Simulation summary

formula; case; method; remark; C_Q(¹⁷O) [MHz]
amorphous InGaZnO4; "O atom (bonded to 2 Ga and 1 Zn; 3.38 Å from the defect) at interstitial H (charge +1; as a hydroxyl; nearest metals Ga at 2.4 Å, In at 2.6 Å, Ga at 2.8 Å, Ga at 2.9 Å and Zn at 3.0 Å)"; LAK on r2SCAN geometries; "such values missed their lab check; a learned potential made the glass; includes a lasting rearrangement of the glass"; 5.51